Calculated properties

Within LC-ωPBE-D3(BJ)/SMD//B3LYP-D4, the reaction of H3O⁺(aq) with the TiO2 model cluster Ti(OH)3-OTi(OH)3 that hydrolyzes the Ti–O bond (3 extra explicit H2O, [etchant] = 1 M, hydrolysis pathway) (remark: this method missed its lab check; includes the metal's uptake of water; the metal may hold too few waters; forms with a further bridge, which can be much lower, were left out) is found to have a ΔG(separated reactants → reactant complex) at 25 °C of 7.8 kJ/mol, a Gibbs energy of activation Δ‡G from separated reactants (titanium–oxygen bond cleavage, T = 25 °C) of 44.8 kJ/mol and a free energy of the product complex with respect to the isolated reactants at 25 °C of 33.5 kJ/mol. the aqueous oxidation of the Si-H bond of Si(SiH3)2F-H (a cluster model of silicon) by H2O2 with HF (3 more explicit waters, c(etchant) = 1 mol/L, etchant preassembled, oxidation in one step) was studied in DLPNO-CCSD(T)/CBS//B3LYP-D4 plus ωB97M-V/SMD solvation (remark: this method missed its lab check), where its ΔG(separated reactants → reactant complex) at 25 °C equals 27.5 kJ/mol, its ΔG‡ vs separated reactants (Si–O and H–O formation, Si–H and O–O cleavage, transfer of 4 H, 25 °C) equals 107.0 kJ/mol and its free energy of the product complex with respect to the isolated reactants at 25 °C equals -432.3 kJ/mol. Hf–N bond scission by HCl(aq) in the Hf(OH)3-NHHf(OH)3 cluster model of an oxidized Hf nitride surface (3 more waters included explicitly, 1 mol dm⁻³ etchant with its components already associated, metal first takes up the new ligand) was studied in r2SCAN-D4/SMD//B3LYP-D4 (remark: this method missed its lab check; includes the metal's uptake of water; the metal may hold too few waters; forms with a further bridge, which can be much lower, were left out), where its ΔG(separated reactants → reactant complex) at 25 °C equals -178.8 kJ/mol, its Gibbs free energy of the first transition state (Hf-Cl bond formation) relative to the separated reactants at 25 °C equals -153.1 kJ/mol, its free energy at 25 °C of the intermediate with the bond unbroken and a new non-aqua ligand on the metal centre, relative to the isolated reactants equals -199.7 kJ/mol, its ΔG(isolated reactants → transition state 2) for cleavage of the Hf–N bond at 25 °C equals -144.0 kJ/mol and its free energy of the product complex with respect to the isolated reactants at 25 °C equals -232.5 kJ/mol. Within r2SCAN-D4/SMD//B3LYP-D4, the aqueous cleavage of the Si-N bond of Si(OSiH3)3-NHSiH3 (a cluster model of silicon oxynitride) by HF (3 further explicit waters, etchant at 1 mol/L, associative path) (remark: this method missed its lab check) is found to have a ΔG(separated reactants → reactant complex) at 25 °C of 28.3 kJ/mol, a ΔG‡(TS1) vs. separated reactants (Si–F formation + H transfer, 25 °C) of 51.5 kJ/mol, a free-energy difference at 25 °C (first intermediate, an adduct, minus separated reactants) of 44.0 kJ/mol, a ΔG of TS2 vs. separated reactants (H transfer, 25 °C) of 42.1 kJ/mol, a G(INT2, adduct) − G(separated reactants) at 25 °C of -1.5 kJ/mol and a relative Gibbs energy of TS3 (Si-N scission, 25 °C, separated reactants = 0) of 17.8 kJ/mol. Within r2SCAN-D4/SMD//B3LYP-D4, Si-O bond breaking by aqueous HF/HCl etchant in the Si(CH3)3-OSiH3 cluster model of low-k carbon-doped oxide (direct mechanism with no adduct intermediate, 3 additional explicit waters, preformed etchant complex at 1 mol/L) (remark: this method missed its lab check) is found to have a ΔG(separated reactants → reactant complex) at 25 °C of 26.2 kJ/mol, a free energy of activation for Si–F bond formation with Si–O bond cleavage and 3 hydrogen transfers at 25 °C, measured from the isolated reactants of 86.6 kJ/mol and a free energy of the product complex with respect to the isolated reactants at 25 °C of 15.6 kJ/mol. the aqueous cleavage of the Si-O bond of Si(OH)2-O in the ring Si(OH)2O(SiH2O) (a cluster model of strained SiO2) by HF with H3O⁺ (1 M pre-complexed etchant, +3 explicit H2O, associative route) was studied in r2SCAN-D4/SMD//B3LYP-D4 (remark: this method missed its lab check), where its ΔG(separated reactants → reactant complex) at 25 °C equals 26.7 kJ/mol, its free energy of TS1 with respect to the isolated reactants at 25 °C (Si–F formation with 2 H transfers) equals 32.4 kJ/mol, its ΔG of the adduct intermediate with respect to the separate reactants at 25 °C equals -16.4 kJ/mol and its free energy of the product complex with respect to the isolated reactants at 25 °C equals -97.8 kJ/mol. the aqueous-phase attack of the OH⁻ ion that cleaves the Si–N bond of Si(OH)3-NHSiF3 (a cluster representing silicon nitride) (microsolvated by 3 extra waters, 1 mol/L etchant, associative route) was studied in r2SCAN-D4/SMD//B3LYP-D4 (remark: this method missed its lab check), where its ΔG(separated reactants → reactant complex) at 25 °C equals -28.7 kJ/mol, its ΔG‡(TS1) vs. separated reactants (Si–O formation + H transfer, 25 °C) equals 32.5 kJ/mol, its free-energy difference at 25 °C (first intermediate, an adduct, minus separated reactants) equals 7.2 kJ/mol, its ΔG of TS2 vs. separated reactants (H transfer, 25 °C) equals 46.5 kJ/mol, its G(INT2, adduct) − G(separated reactants) at 25 °C equals 48.1 kJ/mol and its relative Gibbs energy of TS3 (Si-N scission, 25 °C, separated reactants = 0) equals 52.8 kJ/mol. Within ωB97M-V/SMD//B3LYP-D4, the aqueous cleavage of the Nb-O bond of NbO(OH)2-ONbO(OH)2 (a cluster model of Nb2O5) by HF (3 further explicit waters, etchant at 1 mol/L, a path on which the metal first binds the new group) (remark: this method missed its lab check; includes the metal's uptake of water; the metal may hold too few waters; forms with a further bridge, which can be much lower, were left out) is found to have a ΔG(separated reactants → reactant complex) at 25 °C of 13.6 kJ/mol, a free energy of TS1 with respect to the isolated reactants at 25 °C (Nb–F formation with 2 H transfers) of 24.6 kJ/mol, a free energy at 25 °C of the intermediate with the bond unbroken and a new non-aqua ligand on the metal centre, relative to the isolated reactants of -43.4 kJ/mol and a free energy of the product complex with respect to the isolated reactants at 25 °C of -17.9 kJ/mol.